| compound | space group | method | remark | energy of mixing from BiSF and SbSF in the Pnma structure [meV/atom] |
|---|---|---|---|---|
| Bi3SbS4F4 | #6 | rVV10 | doubtful: the cell and its end members may not have kept one structure | 0.738 |